Calculated properties

The (001) surface plane of LaIrGe2 (lanthanum iridium germanide) in Cmcm, orthorhombic (8.7 Å thin film) was studied in GAM (remark: doubtful: it includes the strain energy of another functional's geometry), where its surface energy equals 0.8 J/m2.

The (010) surface plane of BaMo2F8 (barium molybdenum fluoride) in Immm, orthorhombic (12.5 Å thin film) was studied in hybrid DFT (HSE06) (remark: not the ground state), where its surface energy equals 0.1 J/m2.

Within hybrid DFT (HSE06), the (11-20) surface plane of Al5P2As2Sb in R3m, rhombohedral (4.0 Å thin film) is found to have a surface energy of 0.6 J/m2.

Within hybrid DFT (HSE06), the (010) surface of V3W2Mo3 in Immm (4.4 Å film) (remark: doubtful: it includes the strain energy of another functional's geometry) is found to have a surface energy of 3.3 J/m2.

The (001) surface of BiInO3 in Pnma (5.6 Å film) was studied in r²SCAN+rVV10, where its surface energy equals 0.8 J/m2.

Within AM05, the (110) surface plane of Fe-Rh-Ga compound FeRh5Ga4 in P4/mmm, tetragonal (8.4 Å thin film) (remark: doubtful: it includes the strain energy of another functional's geometry) is found to have a surface energy of 1.7 J/m2.

Within DFT (LDA), the (100) surface plane of Ba-Mg-Zn-Ga compound BaMgZnGa2 in I-4m2, tetragonal (4.5 Å thin film) (remark: doubtful: it includes the strain energy of another functional's geometry) is found to have a surface energy of 1.0 J/m2.

Within DFT (r2SCAN), the (100) surface of Sc2AlSi2 in P4/mbm (13.1 Å film) is found to have a surface energy of 1.5 J/m2.

Within DFT-PBEsol, the (11-20) surface of 6R-CaSi2 in R-3m (7.7 Å film) is found to have a surface energy of 1.0 J/m2.

The (100) surface plane of GaAlNAs in Pmn21, orthorhombic (5.2 Å thin film) was studied in DFT (r2SCAN), where its surface energy equals 0.9 J/m2.

Within MACE-MPA-0+D3(BJ) (machine-learned potential), the (11-20) surface plane of KVSe2 (potassium vanadium selenide) in P63/mmc, hexagonal (6.9 Å thin film) (remark: doubtful: the cells may differ in a second way, such as a distortion that only some of them made, so their differences needn't come from the stated change) is found to have a surface energy of 0.6 J/m2.

Within HISS+SOC, the (010) surface of AgCdAlTe3 in Cm (11.1 Å film) (remark: doubtful: it includes the strain energy of another functional's geometry) is found to have a surface energy of 0.3 J/m2.

Within DFT (LDA), the (101) surface plane of Ta-Ir-Co compound Ta4IrCo in P4/mcc, tetragonal (3.9 Å thin film) (remark: doubtful: it includes the strain energy of another functional's geometry) is found to have a surface energy of 3.3 J/m2.

The (110) surface of Pt3Ag7 in Pmm2 (4.6 Å film) was studied in EAM (force field), where its surface energy equals 1.3 J/m2.

Within DFT-PBEsol, the (010) surface plane of Sr-Zn-Al compound SrZn2Al5 in Immm, orthorhombic (14.6 Å thin film) is found to have a surface energy of 0.9 J/m2.

The (100) surface plane of Ti-Rh-Cu compound TiRhCu2 in I4/mmm, tetragonal (3.6 Å thin film) was studied in DFT-PBEsol, where its surface energy equals 2.2 J/m2.